Simulation summary

With DFT (r2SCAN), we obtain for BeZnS2 (space group P3m1) (-3% uniaxial strain along [1-100]) a unit cell dimension a of 3.549 Å, a c lattice constant of 6.017 Å, a density of 3.434 g/cm3, a mean nearest-neighbour distance of 2.155 Å, a distance from sulfur to the closest atom in its first coordination shell of 2.098 Å and a maximum first-shell S–neighbour separation r_max of 2.311 Å.
Calculations on PbGe8Si3 (space group P3m1) (at 2 GPa) with DFT (r2SCAN) yield a unit cell dimension a of 3.985 Å, a c lattice constant of 19.84 Å, a density of 5.310 g/cm3, a mean nearest-neighbour distance of 2.424 Å, a distance from germanium to the closest atom in its first coordination shell of 2.377 Å and a maximum first-shell Ge–neighbour separation r_max of 2.682 Å.